DFT results

With DFT-r2SCAN, we obtain for a neutral vacant Se site in MgGa$_{2}$Se$_{4}$ (#82) a vacancy-induced change in total magnetic moment of 0.00 Bohr magnetons.
Calculations on Bi$_{3}$AsTe$_{3}$ (#11) with r²SCAN+rVV10 yield a volume per atom of 33.4 Å³ per atom.
Calculations on Ba$_{24}$Hf$_{5}$VO$_{36}$ (#2) with DFT-HSE06 yield a computed VBM–CBM gap of 3.00 eV.
With DFT-HSE06, we obtain for CuHg2InS4 (Pmn21) a computed VBM–CBM gap of 0.75 eV.
Calculations on SrNi$_{2}$(AsO$_{4}$)$_{2}$(0001) (#148) with r²SCAN+U yield an ionization potential (IP) of 5.78 eV.
With r²SCANh, we obtain for wolframite-type MnMoO$_{4}$ a largest atom-resolved magnetic moment of 4.09 Bohr magnetons, a magnetization of 0.00 T and an energy advantage of parallel spin alignment over the best alternative arrangement of -20 meV per magnetic atom.
Calculations on Ba$_{3}$Nb$_{4}$O$_{12}$ (#123) with DFT-r2SCAN yield a mass per unit volume of 6.09 g cm⁻³, an energy above the lowest-energy combination of other phases of 9 meV per atom, a cohesive energy of 6.58 eV per atom and an electronic DOS g(E$_{F}$) of 0.21 per eV per atom.
Calculations on La$_{4}$SiO$_{2}$ (#63) with DFT-r2SCAN yield a formation energy per atom of -1.95 eV per atom.